DFT results

When a Se atom occupying a Br lattice site (SeBr) (3-fold site) in orthorhombic BaBr<sub>2</sub> (Pnma) (1/16 substitution) is calculated with HSE06@PBE, the calculated maximum gap around the Fermi energy is 2.754 eV, the calculated energy of the lowest unoccupied state relative to the highest occupied state is 1.689 eV, the net μ<sub>spin</sub> per cell is 1 μ_B and the largest single-site spin moment (m<sub>max</sub>) is 0.345 μ_B.
We ran WC on a 2D sheet of ordered As<sub>2</sub>Se<sub>1.5</sub>S<sub>1.5</sub> (remark: doubtful: it includes the strain energy of another functional's geometry) and found that its mixing energy relative to isostructural As<sub>2</sub>Se<sub>3</sub> and As<sub>2</sub>S<sub>3</sub> sheets is 2.123 meV/atom.
When a neutral Ga vacancy (site 2 of 2) in InGa3As4 (Amm2) (32-atom cell) is calculated with DFT-PBEsol, the calculated energy of the lowest unoccupied state relative to the highest occupied state is 0.000 eV.
When intermetallic YAg<sub>2</sub> (I4/mmm) is calculated with DFT (LDA), the DOS near E<sub>F</sub> (about ±0.2 eV) is 0.394 states/eV per atom and the average electron speed at the Fermi level is 5.905 10⁵ m/s.
When the (100) face of intermetallic CoNiCu (Imm2) (6.1 Å thick) is calculated with DFT-PBEsol, the mean nearest-neighbour (NN) spacing is 2.376 Å, the slab thickness between the outermost nuclei is 4.952 Å and the smallest interatomic separation is 2.298 Å.
When the (110) face of monoclinic NaOH (9.4 Å thick) is calculated with AM05 (remark: doubtful), the surface energy γ is 0.19 J/m^2.
We ran DFT-PBE on a B atom occupying a Si lattice site (BSi) (site 3 of 3) in ordered Sn<sub>0.25</sub>Si<sub>0.25</sub>Ge<sub>0.5</sub> (P3m1) (1/9 substitution) and found that its substitution energy E<sub>sub</sub> is 1.25 eV.
We ran DFT-PBEsol on a Br atom occupying a Te lattice site (BrTe) (next to 3 Hf) in Hf<sub>2</sub>TiSe<sub>4</sub>Te<sub>2</sub> (P3m1) (doped with 25% bromine) (remark: doubtful) and found that its DOS near E<sub>F</sub> (about ±0.4 eV) is 0.312 states/eV per atom.
We ran DFT-PBEsol on a neutral Nb-on-Ta antisite (site 1 of 2) in Ta2NbVO10 (Pm) (28-atom cell) and found that its mean radial displacement of the defect's first coordination shell (positive outward) is 0.002 Å and its maximum host-atom displacement Δr<sub>max</sub> is 0.024 Å.
When spinel ZnRh<sub>2</sub>O<sub>4</sub> is calculated with DFT (LDA) (remark: doubtful: it includes the strain energy of another functional's geometry), the heat of formation is -1.16 eV atom⁻¹.
We ran DFT-PBE on the (11-20) surface of HfWN2 (P-6m2) (8.8 Å film) and found that its mean nearest-neighbour (NN) spacing is 2.128 Å, its slab thickness between the outermost nuclei is 7.564 Å and its smallest interatomic separation is 2.014 Å.
When the (100) face of titanium nickel silicide (TiNiSi<sub>2</sub>) (Pmn2<sub>1</sub>) (9.5 Å thick) is calculated with DFT (r2SCAN), the E<sub>vac</sub> − E<sub>F</sub> is 4.34 eV.
When the (11-20) face of lanthanum aluminum germanide (LaAl<sub>2</sub>Ge<sub>2</sub>) (P-3m1) (6.5 Å thick) is calculated with DFT-PBEsol, the DOS near E<sub>F</sub> (about ±0.2 eV) is 0.329 states/eV per atom.
When ordered In<sub>0.5</sub>Ga<sub>0.5</sub>S (R3m) is calculated with PBE+D3(BJ), the min. optical phonon freq. at Γ (imag. as negative) is 56.20 cm-1.
We ran DFT-PBE on the (11-20) face of ferroelectric LiNbO<sub>3</sub> (R3c) (5.1 Å thick) and found that its conduction band minimum below the vacuum level is 2.76 eV. In the lab, LiNbO3 (R3c) shows an electron affinity of 1.5 eV.
When Te substituting for Br in vacancy-ordered double perovskite K2PtBr6 (Fm-3m) (1 in 24) is calculated with DFT (LDA), the mean separation between the doped site and its nearest neighbour (NN) is 2.697 Å and the relative change in mean atomic volume is -0.521 %.
We ran DFT-PBEsol on the (010) face of fergusonite YNbO<sub>4</sub> (C2/c) (16.4 Å thick) and found that its mean nearest-neighbour (NN) spacing is 1.935 Å, its slab thickness between the outermost nuclei is 15.55 Å and its smallest interatomic separation is 1.838 Å.
When a film, in (001) orientation, of Pb (≈7 Å thick, Pb → Ge substitution at the outermost Pb sites) is calculated with DFT (r2SCAN) (remark: doubtful), the DOS near E<sub>F</sub> (about ±0.2 eV) is 0.403 states/eV per atom.
When the (100) face of titanium tantalum oxide (TiTaO<sub>4</sub>) (I-4m2) (5.9 Å thick) is calculated with MACE-MPA-0 (machine-learned potential), the surface energy γ is 0.78 J/m^2.
When the (11-20) face of lanthanum copper oxide (LaCuO<sub>3</sub>) (R-3c) (11.0 Å thick) is calculated with DFT-PBEsol (remark: doubtful: the cells may differ in a second way, such as a distortion that only some of them made, so their differences needn't come from the stated change), the surface energy γ is 0.99 J/m^2.
We ran DFT-PBEsol on ordered PdSi<sub>0.25</sub>Ge<sub>0.75</sub> (Pm) and found that its density is 8.986 g cm⁻³, its mean nearest-neighbour (NN) spacing is 2.473 Å, its lattice parameter a is 5.734 Å, its lattice parameter b is 3.491 Å, its c-axis lattice parameter is 6.200 Å and its interaxial angle β in the conventional cell is 90.05 °.
We ran DFT-PBE on the (001) face of intermetallic Ni<sub>3</sub>Al<sub>4</sub> (C2/m) (4.6 Å thick) and found that its surface energy γ is 1.28 J/m^2.
When a neutral H interstitial in AlCu (P4/mmm) (32-atom cell) is calculated with DFT (r2SCAN), the DOS near E<sub>F</sub> (about ±0.4 eV) is 0.280 states/eV per atom.
We ran DFT-PBEsol on niobium titanium oxide (NbTi<sub>3</sub>O<sub>8</sub>) (Cmmm) and found that its lattice parameter a is 6.558 Å, its lattice parameter b is 6.610 Å and its c-axis lattice parameter is 5.928 Å.